Simulation summary

Crystal; Symmetry; Theory; Average partial charge on magnesium by Bader partitioning [e]; Average partial charge on gold by Bader partitioning [e]; Average partial charge on zinc by Bader partitioning [e]
Mg3Au2Zn; P4/mmm; r²SCAN; 1.60; -1.77; -1.24